[r2SCAN molecular dynamics] bare Mo(110), one impact of a neutral 35 eV Ar atom, incident along the normal, aimed at a point 0.1 Å from the highest Mo atom, on a line that passes 0.10 Å from Mo at the top and 1.47 Å from Mo 2.1 Å below the top, slab at 0 K, depths below the host's highest atom, negative above it (remark: one trajectory, not a mean): kinetic energy of the projectile (at 1 fs) = 35.03 eV, kinetic energy of the projectile (at 6 fs) = 35.02 eV, kinetic energy of the projectile (at 11 fs) = 34.91 eV, kinetic energy of the projectile (at 16 fs) = 33.77 eV, kinetic energy of the projectile (at 21.4 fs) = 20.91 eV, kinetic energy of the projectile (at 25.2 fs) = 1.99 eV
[r2SCAN molecular dynamics] bare TiN(100), one impact of a neutral 15 eV Ar atom, incident along the normal, on a line that passes 1.08 Å from N at the top and 1.12 Å from Ti 0.2 Å below the top, slab at 0 K, depths below the host's highest atom, negative above it (remark: one trajectory, not a mean): kinetic energy of the projectile (at 1.3 fs) = 15.03 eV, kinetic energy of the projectile (at 8.9 fs) = 14.94 eV, kinetic energy of the projectile (at 16.6 fs) = 14.72 eV, kinetic energy of the projectile (at 24.4 fs) = 13.25 eV, kinetic energy of the projectile (at 33.3 fs) = 6.79 eV, kinetic energy of the projectile (at 38 fs) = 2.57 eV
[r2SCAN molecular dynamics] β-phase Si3N4(0001) bearing NH2 and NH at 6.0 and 6.0 per nm², after addition of HCl at 5.3 per nm², one impact of a neutral 50 eV Ar atom, perpendicular incidence, aimed 0.1 Å off the highest Si atom, path 1.22 Å from H (4.1 Å above the top) and 0.33 Å from H (3.1 Å above the top), substrate at 0 K, depths from the host's highest atom, positive downward, negative above (remark: the total energy wasn't well conserved; one trajectory, not a mean): kinetic energy of the projectile (at 0.8 fs) = 50.01 eV, kinetic energy of the projectile (at 5 fs) = 49.97 eV, kinetic energy of the projectile (at 9.2 fs) = 49.33 eV, kinetic energy of the projectile (at 13.4 fs) = 45.53 eV, kinetic energy of the projectile (at 17.7 fs) = 34.93 eV, kinetic energy of the projectile (at 18.6 fs) = 32.62 eV
[r2SCAN molecular dynamics] monolayer hexagonal BN (h-BN), freestanding, one impact of a neutral 35 eV Ar atom, incidence normal to the surface, impact site 0.1 Å from the uppermost B atom, passing 0.10 Å from B sitting at the top and 1.38 Å from N sitting at the top, target at 0 K, depths relative to the host's topmost atom, positive down (remark: one trajectory, not a mean): kinetic energy of the projectile (at 65.9 fs) = 0.10 eV, kinetic energy of the projectile (at 107.3 fs) = 0.89 eV, kinetic energy of the projectile (at 134.6 fs) = 1.13 eV
[r2SCAN molecular dynamics] rearranged amorphous Al2O3 with F, one impact of a neutral 15 eV Ar atom, θin = 0°, aimed 0.1 Å from the topmost atom, here F, along a line 0.07 Å from F 1.3 Å above the top and 0.98 Å from Al in the top level, surface at 0 K, depth below the host's top atom, negative if above (remark: the total energy wasn't well conserved; one trajectory, not a mean; a learned potential made the glass): kinetic energy of the projectile (at 105.2 fs) = 0.38 eV, kinetic energy of the projectile (at 147.1 fs) = 0.17 eV, kinetic energy of the projectile (at 188.8 fs) = 0.14 eV, kinetic energy of the projectile (at 229.9 fs) = 0.28 eV, kinetic energy of the projectile (at 313.9 fs) = 0.35 eV, kinetic energy of the projectile (at 355.9 fs) = 0.35 eV
[r2SCAN molecular dynamics] hydroxylated monoclinic HfO2(-111), with 2.3 terminal OH and 2.3 bridging OH per nm², one impact of a neutral 25 eV Ar atom, incident along the normal, aimed at a point 0.1 Å from the highest Hf atom, on a line that passes 1.78 Å from O 0.7 Å below the top and 0.10 Å from Hf 1.7 Å below the top, slab at 0 K, depths below the host's highest atom, negative above it (remark: the total energy wasn't well conserved; one trajectory, not a mean): kinetic energy of the projectile (at 39.7 fs) = 9.55 eV, kinetic energy of the projectile (at 48.7 fs) = 10.76 eV, kinetic energy of the projectile (at 57.7 fs) = 10.88 eV
[r2SCAN molecular dynamics] α-cristobalite SiO2(101) with 2.4 –O–Si(CH₃)₃ and 2.4 OH per nm², one impact of a neutral 25 eV Ar atom, θi = 0°, aimed at a spot 0.1 Å from the highest-lying Si atom, trajectory line 0.87 Å from H lying 2.2 Å above the top and 1.28 Å from C lying 1.2 Å above the top, T = 0 K, depth counted down from the host's highest atom, negative above it (remark: the total energy wasn't well conserved; one trajectory, not a mean): kinetic energy of the projectile (at 1.2 fs) = 25.00 eV, kinetic energy of the projectile (at 7.1 fs) = 24.92 eV, kinetic energy of the projectile (at 13 fs) = 24.26 eV, kinetic energy of the projectile (at 19 fs) = 21.64 eV, kinetic energy of the projectile (at 26 fs) = 17.59 eV, kinetic energy of the projectile (at 33.1 fs) = 13.02 eV
[r2SCAN molecular dynamics] adsorbate-free W(100), one impact of a neutral 25 eV He atom, incident at 90° to the surface plane, undeflected path 0.90 and 1.31 Å from W atoms at the top and 1.5 Å below it, respectively, target temperature 0 K, depth increasing inward from the highest host atom (remark: one trajectory, not a mean): kinetic energy of the projectile (at 12.7 fs) = 16.69 eV, kinetic energy of the projectile (at 15.1 fs) = 16.72 eV, kinetic energy of the projectile (at 40.7 fs) = 1.54 eV, kinetic energy of the projectile (at 47.9 fs) = 11.07 eV, kinetic energy of the projectile (at 96.4 fs) = 4.74 eV, kinetic energy of the projectile (at 191.6 fs) = 1.75 eV
[r2SCAN molecular dynamics] (100) face of MgO with no adsorbed species, one impact of a neutral 50 eV Ar atom, at normal incidence, trajectory 0.62 Å from an outermost O and 1.48 Å from an outermost Mg, 0 K substrate, depths referenced to the uppermost host atom, positive downward, negative above it (remark: one trajectory, not a mean): kinetic energy of the projectile (at 0.8 fs) = 50.04 eV, kinetic energy of the projectile (at 5 fs) = 50.02 eV, kinetic energy of the projectile (at 9.2 fs) = 49.61 eV, kinetic energy of the projectile (at 13.4 fs) = 46.56 eV, kinetic energy of the projectile (at 18 fs) = 34.14 eV, kinetic energy of the projectile (at 20.1 fs) = 26.71 eV
[r2SCAN molecular dynamics] single-layer WSe2 nanosheet, one impact of a neutral 25 eV H atom, θ = 0°, impact parameters 0.51 Å to the topmost Se and 1.48 Å to W 1.7 Å below the top, T = 0 K, depth z positive into the slab from the highest host atom, z < 0 above it (remark: the pseudopotentials make the closest collision's repulsion too low; one trajectory, not a mean): kinetic energy of the projectile (at 6.2 fs) = 23.81 eV, kinetic energy of the projectile (at 7.4 fs) = 5.48 eV, kinetic energy of the projectile (at 7.7 fs) = 0.91 eV, kinetic energy of the projectile (at 8.9 fs) = 22.29 eV, kinetic energy of the projectile (at 10.8 fs) = 23.34 eV, kinetic energy of the projectile (at 13.6 fs) = 23.37 eV
[r2SCAN molecular dynamics] Ge(100)-(2×1), with one Cl on each dimer atom, one impact of a neutral 50 eV Ar atom, incident along the normal, aimed at a point 0.1 Å from the middle of the widest gap between the top atoms, on a line that passes 0.09 Å from Ge 2.6 Å below the top and 1.91 Å from Ge 4.0 Å below the top, slab at 0 K, depths below the host's highest atom, negative above it (remark: one trajectory, not a mean): kinetic energy of the projectile (at 0.8 fs) = 50.03 eV, kinetic energy of the projectile (at 5 fs) = 49.96 eV, kinetic energy of the projectile (at 9.2 fs) = 49.64 eV, kinetic energy of the projectile (at 13.4 fs) = 49.11 eV, kinetic energy of the projectile (at 17.6 fs) = 48.90 eV, kinetic energy of the projectile (at 21.9 fs) = 49.18 eV